Simulation summary

Ag6Co in R-3 by EAM (force field) (remark: without LO-TO splitting) => top zone-centre optical mode 177 cm-1
YAuOS in Cmme by SevenNet-0 (machine-learned potential) (remark: without LO-TO splitting) => top zone-centre optical mode 476 cm-1